Simulation summary

compound, symmetry, theory, energy above hull [meV/atom], cohesive energy [eV/atom], density [g/cm³], formation energy with spin-orbit coupling [eV/atom]
trigonal RbTlRe2O8, "P-3m1, No. 164", r²SCAN+rVV10, 76, 5.28, 4.81, -1.753